Simulation summary

Crystal	Space group	Case	Method	Result
BaRuOF4	Pbcm	-	r2SCAN meta-GGA	root-mean-square displacement of Ba along one axis at 298 K 0.099 Å; root-mean-square displacement of Ru along one axis at 298 K 0.077 Å; root-mean-square displacement of O along one axis at 298 K 0.098 Å; root-mean-square displacement of F along one axis at 298 K 0.120 Å
strontianite (strontium carbonate)	-	at 600 K	r2SCAN meta-GGA	median MFP of heat-carrying phonons 4.8 nm; median heat-carrier lifetime 1.7 ps